Simulation summary

When Ga4Ge3SiO8N4 (space group P2) (temperature: 300, bands: hse06, carriers: electrons, doping: 19) is calculated with AMSET (r2SCAN's bands fitted to HSE06's, with spin-orbit coupling), the Seebeck coefficient with 10¹⁹ electrons per cm³ at 300 K by AMSET is -125 μV/K, the peak power factor with electrons at 300 K by AMSET is 4.6 μW/(cm K²), the peak power factor with electrons at 300 K by AMSET along the best axis is 4.9 μW/(cm K²), the ratio of the best axis's peak power factor with electrons at 300 K by AMSET to the worst axis's at that doping is 1.2 and the peak figure of merit with electrons at 300 K for an assumed lattice is 0.13.